Calculated properties

| compound | space group | method | calculated direct gap E_g,dir [eV] |
|---|---|---|---|
| Sr3VPO8 | R3m, rhombohedral | r2SCAN | 4.303 |